HSE06 gives an N vacancy near the interface of Si3N4 on the polar faces of GaN (6.0 Å into the GaN from interface 2, the N face, (000-1), of GaN against Si3N4, at a site bonded to 4 Ga) (remark: one site in one model; this method missed its lab check) a vertical transition level relative to the valence band maximum of GaN, q = +1 → 0 of 3.71 eV, a relaxation energy after the vertical transition from charge +1 to 0 of 0.68 eV, a vertical transition level relative to the valence band maximum of GaN, q = 0 → +1 of 2.21 eV, a relaxation energy after the vertical transition from charge 0 to +1 of 0.82 eV and a total mass-weighted displacement, +1/0 of 3.4 amu^½ Å.

HSE06 gives an O vacancy near the SiO2/polar-GaN interfaces (1.2 Å inside the a-SiO2 layer, measured from interface 1 with the Ga-face (0001) of GaN, site bonded to 1 Ga atoms and 1 Si atoms) (remark: one site in one model; a metastable level; this method missed its lab check; includes rebonding) a vertical transition level relative to the valence band maximum of GaN, q = 0 → +1 of 0.05 eV, a relaxation energy after the vertical transition from charge 0 to +1 of 1.98 eV and a total mass-weighted displacement, +1/0 of 13.8 amu^½ Å.

HSE06 predicts that nitrogen vacancy (V_N) in the vicinity of the Al2O3/GaN(0001) interface (depth 3.5 Å in GaN, interface 2 = N-polar (000-1) GaN meeting Al2O3, 4 Ga nearest neighbours) (remark: one site in one model; a metastable level; this method missed its lab check) has a vertical transition level relative to the valence band maximum of GaN, q = +2 → +1 of 1.58 eV, a relaxation energy after the vertical transition from charge +2 to +1 of 0.98 eV, a vertical transition level relative to the valence band maximum of GaN, q = +1 → +2 of -0.29 eV, a relaxation energy after the vertical transition from charge +1 to +2 of 0.89 eV and a total mass-weighted displacement, +2/+1 of 3.6 amu^½ Å.